Computed values

| Crystal | Space group | System | measured | Functional | Remark | Result |
|---|---|---|---|---|---|---|
| VW₂TiSi₈ | P4/mmm | - | - | LDA | - | atomic volume 13 Å^3/atom |
| GaBNP | P3m1 | (101̄0)-plane biaxial strain: -1.5% | - | PBEsol on HSE06 bands + SOC | - | spherically averaged electron mobility μ_n (300 K) 1039 cm2/V·s; 300 K electron mobility averaged within the strain plane 1087 cm2/V·s; μ_n (300 K, normal to strain plane) 943.6 cm2/V·s; p-type carrier mobility at 300 K (orientational average) 301.8 cm2/V·s; 300 K average hole mobility in the plane of the applied strain 339.0 cm2/V·s; hole mobility μ_h normal to the plane of strain at 300 K 227.3 cm2/V·s |
| NbTiGe | I4/mmm | on the lattice of HfTiGe | - | GGA-PBEsol | - | lowest Γ-point phonon frequency excluding acoustic modes (imaginary reported as negative) 90.89 cm-1 |
| RuPdSi₂ | P4/mmm | - | - | PET-OMAD-S (machine-learned potential) | - | formation energy per atom -0.5 eV/atom |
| NbMoSi₂ | Imm2 | lattice parameters set to NbMoAs₂ values | - | HSE | - | D(E) averaged from about 0.2 eV below to about 0.2 eV above E_F 0.456 states/eV per atom; ⟨v_F⟩ 4.019 10⁵ m/s |
| CsICl2 | P63/mmc | - | CsICl2 (R-3m): density 3.86 g/cm³ | r²SCAN | - | calculated density 2.568 g/cc; mean nearest-neighbour (NN) spacing 2.808 Å; lattice parameter along the a axis 5.753 Å; lattice constant c 14.92 Å; mean Cs-site bond distance (CN = 6) 3.518 Å |
| HfO₂ | Pmn2₁ | shear strain of +3.38% between the [100] and [010] directions | - | r²SCAN | - | mean nearest-neighbour (NN) spacing 2.067 Å; shortest O nearest-neighbour distance 2.056 Å; longest O bond length in the first coordination shell 2.335 Å |
| GaAl3P2As2 | Pmm2 | at 6 GPa | - | rVV10 | - | calculated band-gap energy 1.4 eV |
| Na3Ag3Sb2 | R-3m | -1% uniaxial strain along [0001] | - | GGA-PBEsol | - | atomic volume 25 Å^3/atom |
| MnIr₂ | Cmmm | uniaxial strain ε = +3.6% along [010] | - | r²SCAN | - | D(E) averaged from about 0.2 eV below to about 0.2 eV above E_F 0.939 states/eV per atom; near-E_F spin polarization 53.12 %; maximum spin magnetic moment on a single atom 3.528 Bohr magnetons |
| GaB3Sb3As | Pmm2 | - | - | GGA-PBEsol | doubtful: the gap is so narrow that the bands may be inverted | electron effective mass 0.26 m_e |
| Al7As3Sb4 | R3m | - | - | r²SCAN | - | formation energy per atom -0.4 eV/atom |